{"compound": "monoclinic GaHfZr2N4", "space_group": "P2/m, monoclinic", "method": "PBEsol", "formation energy [eV/atom]": -1.34}
{"compound": "tetragonal In4GeTe3", "space_group": "I4/mmm, tetragonal", "method": "r²SCAN", "formation energy [eV/atom]": -0.22}
{"compound": "TaIr7", "space_group": "Fm-3m", "method": "RPA@r2SCAN", "formation energy [eV/atom]": -0.32}
{"compound": "orthorhombic CuCd2ScTe4", "space_group": "Aem2, orthorhombic", "method": "r²SCAN", "formation energy [eV/atom]": -0.65}
{"compound": "trigonal CsK5Sb2", "space_group": "P3m1, trigonal", "method": "r²SCAN", "formation energy [eV/atom]": -0.54}
{"compound": "tetragonal Nb2Co", "space_group": "I4/mcm, tetragonal", "method": "RPA@r2SCAN", "formation energy [eV/atom]": -0.13}
{"compound": "monoclinic Ta3Nb7", "space_group": "C2/m, monoclinic", "method": "SevenNet-l3i5 (machine-learned potential)", "formation energy [eV/atom]": -0.01}
{"compound": "tetragonal AuCd2AlTe4", "space_group": "I-42m, tetragonal", "method": "r²SCAN", "formation energy [eV/atom]": -0.46}